Ni2BeSi2 (P-3m1) | r²SCAN | r2SCAN electron-phonon resistivity at 300 K in the lowest-resistivity direction 6.13 uOhm cm | maximum-to-minimum directional resistivity ratio from the r²SCAN functional 1.22 | phonon contribution to the resistivity at 77 K (Ziman formula, r2SCAN meta-GGA) 0.51 uOhm cm | temperature coefficient of the phonon-limited resistivity at 300 K 0.43 % per K | r2SCAN Drude scattering time τ at 300 K 24.7 fs | r2SCAN plasma frequency 5.33 eV
Al2 Os1 Rh1 (I4/mmm) | r²SCAN | r2SCAN electron-phonon resistivity at 300 K in the lowest-resistivity direction 3.57 uOhm cm
Hg1 In1 Lu1 (P6₃mc) | r²SCAN | r2SCAN electron-phonon resistivity at 300 K in the lowest-resistivity direction 19.34 uOhm cm